Calculated properties

Task: estimate the DFT (PBEsol) result for Al3 As1 In1 Sb3 (Amm2).
Answer: extinction coefficient k at 193 nm 2.175